Simulation summary

1. Y2Ni2Sn, thin (010)-oriented layer, about 11 Å thick, with Pt for the outermost Ni: HISS electronic density of states near the Fermi level (within about 0.2 eV) 0.430 states/eV per atom
2. Sc4PtIn3(110) slab (P4/mmm), 4.6 Å film: HSE06 hybrid DFT (remark: doubtful) electronic density of states near the Fermi level (within about 0.2 eV) 0.414 states/eV per atom
3. SnAu (Pm-3m): MS0 electronic density of states near the Fermi level (within about 0.2 eV) 0.415 states/eV per atom, average vF 13.23 10⁵ m/s
4. Fe4Pt2Pd2Ni, thin (100)-oriented layer, about 11 Å thick (on the ordered crystal's own axes), with Ag for the outermost Pd: HSE06 hybrid DFT (remark: doubtful) electronic density of states near the Fermi level (within about 0.2 eV) 0.286 states/eV per atom, spin polarisation near the Fermi level -25.75 %
5. NbRhPtCu(100) slab (I-4m2), 5.9 Å film: HSE06 hybrid DFT electronic density of states near the Fermi level (within about 0.2 eV) 0.714 states/eV per atom
6. Ir2PdNi(11-20) slab (R-3m), 4.0 Å film: DFT (PBEsol) electronic density of states near the Fermi level (within about 0.2 eV) 1.793 states/eV per atom
7. LaCuIn2, thin (001)-oriented layer, about 11 Å thick (on the ordered crystal's own axes), with Al for the outermost In: v2-sregTM electronic density of states near the Fermi level (within about 0.2 eV) 0.703 states/eV per atom
8. Ti4NbCN4 (I4/mmm): HISS electronic density of states near the Fermi level (within about 0.2 eV) 0.315 states/eV per atom
9. Mg2Pd2Ga3 (C2/m), (001) surface, 12.4 Å film: WC (remark: doubtful) electronic density of states near the Fermi level (within about 0.2 eV) 0.352 states/eV per atom
10. MgIrZn2 (I-4m2): DFT-LDA electronic density of states near the Fermi level (within about 0.2 eV) 0.358 states/eV per atom, average vF 6.572 10⁵ m/s
11. ordered WS0.5Te1.5 (Pm), 2D form, 1 layer: rev-vdW-DF2 electronic density of states near the Fermi level (within about 0.2 eV) 0.254 states/eV per atom
12. Hf2Ti4In3 (C2/m): MS-B86bl electronic density of states near the Fermi level (within about 0.2 eV) 0.820 states/eV per atom
13. CoPt3Ni2 (C2/m), (100) surface, 19.4 Å film: r2SCAN+rVV10 electronic density of states near the Fermi level (within about 0.2 eV) 0.898 states/eV per atom, spin polarisation near the Fermi level -58.71 %, largest local spin magnetic moment μ_spin 2.183 μB
14. VMo6(0001) slab (R-3m), 6.3 Å film: r2SCAN+SOC electronic density of states near the Fermi level (within about 0.2 eV) 0.942 states/eV per atom
15. VWGeSi3 (P4mm), (110) surface, 11.3 Å film: DFT (PBEsol) electronic density of states near the Fermi level (within about 0.2 eV) 0.654 states/eV per atom
16. TaRu3Co2Al4 (Amm2): r2SCAN meta-GGA electronic density of states near the Fermi level (within about 0.2 eV) 0.289 states/eV per atom, spin polarisation near the Fermi level -9.98 %, GH 124.4 GPa, VRH Young's modulus 312.6 GPa, ν_VRH 0.256, isotropic aggregate VP 6.512 km/s
17. Y5SnS4(001) slab (I4/m), 11.2 Å film: DFT (PBEsol) electronic density of states near the Fermi level (within about 0.2 eV) 0.325 states/eV per atom
18. HfTaSe (P4/nmm), sheet, 3 layers: HSE03 electronic density of states near the Fermi level (within about 0.2 eV) 0.495 states/eV per atom
19. Rh2Pd7 (P-31m): HSE06 hybrid DFT electronic density of states near the Fermi level (within about 0.2 eV) 1.250 states/eV per atom
20. NbTe2 (P63/mmc), sheet, 2 layers: rVV10 electronic density of states near the Fermi level (within about 0.2 eV) 0.884 states/eV per atom
21. AuAg4In, thin (100)-oriented layer, about 13 Å thick (on the ordered crystal's own axes), with Pd for the outermost Ag: HSE06 hybrid DFT (remark: doubtful) electronic density of states near the Fermi level (within about 0.2 eV) 0.250 states/eV per atom
22. Ru2PtCuAl2(110) slab (P4/mmm), 4.3 Å film: HSE06 hybrid DFT (remark: doubtful) electronic density of states near the Fermi level (within about 0.2 eV) 0.418 states/eV per atom
23. Y2IrIn(110) slab (P4/mmm), 9.7 Å film: r2SCAN+SOC electronic density of states near the Fermi level (within about 0.2 eV) 0.640 states/eV per atom
24. YV2Al4 (I4/mmm): SOGGA electronic density of states near the Fermi level (within about 0.2 eV) 0.593 states/eV per atom
25. BaPdSn3 (I4mm), (100) surface, 7.3 Å film: vdW-DF-cx electronic density of states near the Fermi level (within about 0.2 eV) 0.533 states/eV per atom
26. TiNb, thin (110)-oriented layer, about 10 Å thick, with Al for the outermost Nb: HSE06 hybrid DFT electronic density of states near the Fermi level (within about 0.2 eV) 0.795 states/eV per atom
27. YbAu2Si2(100) slab (I4/mmm), 10.6 Å film: r2SCAN meta-GGA (remark: doubtful) electronic density of states near the Fermi level (within about 0.2 eV) 1.382 states/eV per atom
28. zirconium(IV) telluride (P63mc), 2D form, 1 layer: HSE12s electronic density of states near the Fermi level (within about 0.2 eV) 0.162 states/eV per atom
29. PtGaGe(110) slab (F-43m), 6.3 Å film: r2SCAN+SOC (remark: doubtful) electronic density of states near the Fermi level (within about 0.2 eV) 0.367 states/eV per atom
30. YPd2Sn(10-10) slab (P63/mmc), 7.8 Å film: r2SCAN meta-GGA electronic density of states near the Fermi level (within about 0.2 eV) 0.695 states/eV per atom
31. SrAg2Zn(11-20) slab (R3m), 6.8 Å film: r2SCAN meta-GGA (remark: doubtful: the cells may differ in a second way, such as a distortion that only some of them made, so their differences needn't come from the stated change) electronic density of states near the Fermi level (within about 0.2 eV) 0.487 states/eV per atom
32. ordered InAs0.25Sb0.75(010) slab (C2/m), 8.3 Å film: HSE06 hybrid DFT electronic density of states near the Fermi level (within about 0.2 eV) 0.445 states/eV per atom